Simulation summary

* amorphous InGaZnO4 of low density (5.24 g/cm³), O atom (bonded to 1 In, 2 Ga and 1 Zn at 1.90 to 2.28 Å), defect-free, quenched sample 2: r2SCAN meta-GGA (remark: such values missed their lab check; a learned potential made the glass) C_Q(¹⁷O) 4.67 MHz, EFG tensor asymmetry 0.38